{"formula": "chlorine incorporated in place of oxygen in an amorphous Ga-Zn-O network (Ga-to-Zn ratio of 5 to 1)", "case": "on a host O site, original nearest neighbours Ga (1.90 Å), Ga (1.92 Å), Zn (2.01 Å) and Zn (2.12 Å)", "xc": "HISS", "remark": "a learned potential made the glass; not checked against measurements; one site in one model", "Fermi level, counted upwards from the conduction band minimum, at which the ion takes two electrons and parts into a neutral O vacancy and a distant ion (charge +1) [eV]": -0.71}
{"formula": "H at the transition state for diffusion into the stepped Rh(211) surface", "case": "the weakest-bound atom of a 9.9 H atoms/nm² adlayer (7 per cell), others kept on the surface, between its most stable site within 2.15 Å below the surface and that 2.15–4.3 Å deep", "xc": "rev-vdW-DF2", "greatest distance moved by a host atom under the combined influence of the cell's H atoms [Å]": 0.14, "energy cost of the host-lattice distortion caused by all H atoms in the cell together [eV]": 0.40}
{"formula": "F-covered α-quartz SiO2(0001) at 9.7 F nm⁻²", "case": "etch step (*O)SiF3 + Cl2(g) → *OCl + SiClF3(g) (Cl2 breaking the last Si-O back bond; once the site has reacted with 1 HF), A = 1.44 nm² per surface cell", "xc": "HSE06-D3(BJ)//r2SCAN+rVV10", "remark": "r2SCAN+rVV10 missed its lab check on barriers; a lower path may exist", "activation energy from the adsorbed state [eV]": 3.07, "transition-state energy relative to the separated reactants [eV]": 2.84, "transition-state energy relative to the adsorbed products [eV]": 1.54, "Ea,overall (largest rise from any state to a later one, incl. desorption) [eV]": 3.07}
{"formula": "bare TiN(100) surface", "case": "surface Ti atom (bonded to 5 N, and to N of the adsorbate; level with the adsorbate-free surface's top heavy atom; one of 3 alike) beside the adsorbed product of the step W(NtBu)2(NMe2)2 → W(NtBu)2(NMe2)* + NMe2*, areal coverage of 0.86 per square nanometer", "xc": "RPBE ΔSCF on r2SCAN+rVV10 geometries", "remark": "its lab check passed, but had no case like this; the product may have lower forms", "Ti 2p3/2 CLS relative to the substrate component [eV]": 0.18}